- SrPtAs in Fdd2: rSCAN D(E) averaged from about 0.4 eV below to about 0.4 eV above EF 0.395 states/eV per atom
- Ti4Ga3Si5 in No. 8: HSE D(E) averaged from about 0.4 eV below to about 0.4 eV above EF 0.348 states/eV per atom
- TaNbCo6Al4 in No. 139, -2.25% biaxial strain parallel to (001), zero out-of-plane strain: LDA D(E) averaged from about 0.4 eV below to about 0.4 eV above EF 0.547 states/eV per atom
- Mn5CoPt2 in I4/mmm: MGGAC D(E) averaged from about 0.4 eV below to about 0.4 eV above EF 0.642 states/eV per atom, spin polarisation near the Fermi level -19.09 %, highest spin moment of any atom 3.608 μB
- Ta3VC4 in No. 221: HISS D(E) averaged from about 0.4 eV below to about 0.4 eV above EF 0.334 states/eV per atom, highest Γ-point phonon frequency of the simulation cell 692.6 cm-1, mixing energy relative to TaC and VC in the Fm-3m structure 52.92 meV per atom
- Sr2Au4ZnAgAl4 in No. 12: r2SCAN+D4 D(E) averaged from about 0.4 eV below to about 0.4 eV above EF 0.300 states/eV per atom
- FeS in P63/mmc: rSCAN D(E) averaged from about 0.4 eV below to about 0.4 eV above EF 0.888 states/eV per atom
- FeRh2In in R-3m: HSE (remark: not the ground state) D(E) averaged from about 0.4 eV below to about 0.4 eV above EF 0.346 states/eV per atom, highest spin moment of any atom 3.788 μB
- In2BiSb in No. 99: HSE D(E) averaged from about 0.4 eV below to about 0.4 eV above EF 0.272 states/eV per atom, highest Γ-point phonon frequency of the simulation cell 144.5 cm-1, mixing energy relative to InBi and InSb in the P4/nmm structure 2.504 meV per atom
- Zr4Ti4SiGe3 in No. 107: GGA-PBEsol D(E) averaged from about 0.4 eV below to about 0.4 eV above EF 0.823 states/eV per atom, Voigt–Reuss–Hill shear modulus 61.99 GPa, Young's modulus (Voigt–Reuss–Hill average) 161.9 GPa, highest Γ-point phonon frequency of the simulation cell 347.9 cm-1, mixing energy relative to ZrTiSi and ZrTiGe in the P4/nmm structure 0.067 meV per atom, νH 0.306
- θ-MnN in I4/mmm, +1.6% biaxial strain in the (001) plane: r²SCAN D(E) averaged from about 0.4 eV below to about 0.4 eV above EF 0.296 states/eV per atom, highest Γ-point phonon frequency of the simulation cell 572.1 cm-1, highest spin moment of any atom 3.484 μB, energy difference ΔE with respect to the unstrained lattice 5.762 meV per atom, mean in-plane stress (negative in compression) 6.190 GPa [measured: unstrained MnN (θ, tetragonally distorted rocksalt, I4/mmm): ordered moment 3.3 μB (for Mn, 298 K, neutron powder diffraction)]
- Sc3Zr2TiCo6 in No. 65, (001) biaxial strain, ε = +2.4%: r²SCAN (remark: doubtful) D(E) averaged from about 0.4 eV below to about 0.4 eV above EF 0.427 states/eV per atom, spin polarisation near the Fermi level 46.09 %, highest spin moment of any atom 1.338 μB, energy difference ΔE with respect to the unstrained lattice 13.94 meV per atom, mean in-plane stress (negative in compression) 5.774 GPa
- zinc tin antimonide in No. 8: r²SCAN D(E) averaged from about 0.4 eV below to about 0.4 eV above EF 0.118 states/eV per atom
- TaWTi2S8 in P3m1: vdW-DF-cx D(E) averaged from about 0.4 eV below to about 0.4 eV above EF 0.391 states/eV per atom
- Sc4HfTiIn6 in I4/mmm, +2.25% biaxial strain in the (001) plane: r²SCAN (remark: doubtful: two programs disagree under PBEsol) D(E) averaged from about 0.4 eV below to about 0.4 eV above EF 0.598 states/eV per atom
- Sr2Mg2PdPtSi4 in No. 21: r²SCAN D(E) averaged from about 0.4 eV below to about 0.4 eV above EF 0.330 states/eV per atom, highest Γ-point phonon frequency of the simulation cell 392.7 cm-1, mixing energy relative to SrMgPdSi2 and SrMgPtSi2 in the I-4m2 structure -1.549 meV per atom
- WMo2O8 in No. 164, (0001) biaxial strain, ε = -1.5%: BEEF-vdW D(E) averaged from about 0.4 eV below to about 0.4 eV above EF 0.269 states/eV per atom
- Ni5AuPd2 in No. 65: r²SCAN D(E) averaged from about 0.4 eV below to about 0.4 eV above EF 1.052 states/eV per atom, spin polarisation near the Fermi level -71.89 %, highest Γ-point phonon frequency of the simulation cell 261.5 cm-1, highest spin moment of any atom 0.899 μB, mixing energy relative to Ni3Pd and Au3Pd in the I4/mmm structure 57.80 meV per atom
- Al2InP3 in P6322: r2SCAN+rVV10 D(E) averaged from about 0.4 eV below to about 0.4 eV above EF 0.277 states/eV per atom
- Nb4V2CN5 in P3m1: rev-vdW-DF2 D(E) averaged from about 0.4 eV below to about 0.4 eV above EF 0.360 states/eV per atom
- MoAuSe4 in No. 10: LDA D(E) averaged from about 0.4 eV below to about 0.4 eV above EF 0.512 states/eV per atom
- Ta8CuRuRh2 in No. 139: GGA-PBEsol D(E) averaged from about 0.4 eV below to about 0.4 eV above EF 0.896 states/eV per atom
- InAl5N4P2 in No. 156, constrained to the GaAl5N4P2 lattice: MS1 D(E) averaged from about 0.4 eV below to about 0.4 eV above EF 0.110 states/eV per atom
- Y4GePTe2 in No. 10: HSE D(E) averaged from about 0.4 eV below to about 0.4 eV above EF 0.246 states/eV per atom, Voigt–Reuss–Hill shear modulus 46.93 GPa, Young's modulus (Voigt–Reuss–Hill average) 115.4 GPa, highest Γ-point phonon frequency of the simulation cell 277.6 cm-1, νH 0.229, isotropic aggregate VP 4.890 km/s